r2SCAN gives P substituting for Al at the Al<sub>3</sub>Sc(111)/Ti-terminated TiN(111) coincidence interface (substituting for Al 3.6 Å from the interface plane, one solute atom per 0.87 nm², matched at 1:4 surface cells, rotated by 0°, TiN strained by -3.4% and -3.4%) (remark: not checked against measurements; an idealized interface, with no sites tried inside the TiN) a bulk-to-segregation-site energy difference for the solute, substitutional in bulk Al<sub>3</sub>Sc as reference (negative = exothermic segregation) of -0.23 eV. rev-vdW-DF2 predicts that W substituting for Sc at the coincidence interface of Al3Sc(111) with two sheets of graphene (one solute atom per 0.87 nm², matched at 3:16 surface cells, rotated by 30°, graphene strained by 1.8% and 1.8%) (remark: not checked against measurements; an idealized interface, with no sites tried inside the graphene) has a ΔE<sub>seg</sub> for the lowest-energy segregation site, bulk Al<sub>3</sub>Sc substitutional reference (negative = attractive) of -1.06 eV.